Computed values

optB88-vdW//rev-vdW-DF2 run on the reaction MoO2I2(g) + 2 NH3(g) → Mo(s) + N2(g) + 2 H2O(g) + 2 HI(g) (remark: this method missed its lab check, putting depositions too far uphill) finished: electronic contribution to the reaction energy = 2.46 eV, reaction free energy at 200 °C with each gas at 1 bar = 0.92 eV, reaction free energy at 300 °C with each gas at 1 bar = 0.66 eV, reaction free energy at 400 °C with each gas at 1 bar = 0.40 eV